Al-for-Rh substitution at the Σ5 (310)[001] symmetric tilt grain boundary in RhAl of CsCl type (substituting on the most compressed Rh site, one antisite atom per 0.84 nm²) was studied in r2SCAN meta-GGA (remark: not checked against measurements), where its solute segregation energy, referenced to a substitutional site in bulk RhAl (negative values favour segregation) equals -0.34 eV.